First-principles data

DFT (PBEsol) gives the (100) BaTe3 surface (P-42_1m, no. 113) (thickness t = 7.9 Å) an EA of 4.16 eV.